First-principles data

According to DFT-PBEsol, Ni4Au (space group C2/m) has a net spin moment of 0.49 μB/atom.
According to DFT-HSE06, L12 Mn3Pt (space group Pm-3m) (-1.2% uniaxial strain along [110]) has a net spin moment of 3.30 μB/atom.
At the DFT (LDA) level, antiperovskite Mn3ZnN (space group Pm-3m) shows a net spin moment of 0.62 μB/atom.
At the DFT-HSE06 level, NiFBr (space group P21/m) shows a net spin moment of 0.67 μB/atom.
At the DFT (LDA) level, the cobalt zinc gallium germanide Co6ZnGaGe4 (space group P6/mmm) shows a net spin moment of 0.06 μB/atom.
At the r2SCAN+rVV10 level, IrCo4 (space group R-3m) shows a net spin moment of 1.66 μB/atom.
According to B3LYP, gadolinium oxyfluoride (GdOF) (space group P4/nmm) has a net spin moment of 2.33 μB/atom.
According to DFT-PBEsol, the manganese aluminum telluride MnAl2Te4 (space group I-42m) has a net spin moment of 0.00 μB/atom.